Computed values

Calculations on As substituting for Si at the Σ13 (510)[001] symmetric tilt grain boundary in diamond-cubic Si (substituting for Si 1.7 Å from the boundary plane, charge 0, one solute atom per 1.51 nm²) with r²SCAN (remark: not checked against measurements; a carrier is delocalized, so it depends on the cell's size) yield a dopant or impurity segregation energy, bulk Si substitutional site as zero (negative if trapped) of -0.15 eV.